We ran LDA on r2SCAN geometries on the twin lamella three spacings thick on (111) in GaSb (F-43m) (both faces together) and found that its change in electron potential energy across the fault in the direction of the cation face is -0.019 eV.
When the intrinsic stacking fault on (111) in BN (F-43m) is calculated with LDA on r2SCAN geometries, the change in electron potential energy across the fault in the direction of the cation face is 0.075 eV.
When the I1 stacking fault on (0001) in AlN (aluminium nitride) (P6$_3$mc) (biaxially compressed by 2% in the plane) is calculated with PBEsol on r2SCAN geometries, the change in electron potential energy across the fault in the direction of the cation face is -0.220 eV.
When the inclusion of four hexagonally stacked layers on (111) in BP (boron monophosphide) (F$\bar{4}$3m) (upper and lower faces combined) is calculated with PBEsol on r2SCAN geometries, the change in electron potential energy across the fault in the direction of the cation face is -0.205 eV.
We ran PBEsol on r2SCAN geometries on the coherent twin boundary on (111) in InSb (indium monoantimonide) (F$\bar{4}$3m) (ortho-twin, ε$_⊥$ = −3%, work term at constant σ$_⊥$ included) and found that its change in electron potential energy across the fault in the direction of the cation face is 0.002 eV.
We ran PBEsol on r2SCAN geometries on the extrinsic stacking fault on (111) in ZnS (zinc monosulfide) (F$\bar{4}$3m) and found that its change in electron potential energy across the fault in the direction of the cation face is 0.016 eV.
We ran PBEsol on r2SCAN geometries on the coherent twin boundary on (111) in SiC (carborundum) (F$\bar{4}$3m) (rotation twin, 2% biaxial tensile strain in the plane) and found that its change in electron potential energy across the fault in the direction of the cation face is 0.140 eV.
When the I1 stacking fault on (0001) in InN (P63mc) (under 3% compressive strain along the plane's normal, counting the work against that constant stress) is calculated with LDA on r2SCAN geometries, the change in electron potential energy across the fault in the direction of the cation face is -0.121 eV.
When the extrinsic stacking fault on (111) in GaAs (F-43m) is calculated with PBEsol on r2SCAN geometries, the change in electron potential energy across the fault in the direction of the cation face is -0.003 eV.
When the I2 stacking fault on (0001) in BeO (beryllium monoxide) (P6$_3$mc) (3% compressive strain normal to the plane, including the work done against the constant normal stress) is calculated with PBEsol on r2SCAN geometries, the change in electron potential energy across the fault in the direction of the cation face is -0.373 eV.
We ran LDA on r2SCAN geometries on the intrinsic stacking fault on (111) in CdTe (F-43m) (under 3% compressive strain along the plane's normal, counting the work against that constant stress) and found that its change in electron potential energy across the fault in the direction of the cation face is 0.006 eV.
When the coherent twin boundary on (111) in GaP (gallium monophosphide) (F$\bar{4}$3m) (rotation-type twin, normal tensile strain ε$_⊥$ = 3%, enthalpy at the fixed stress of that strain) is calculated with PBEsol on r2SCAN geometries, the change in electron potential energy across the fault in the direction of the cation face is -0.005 eV.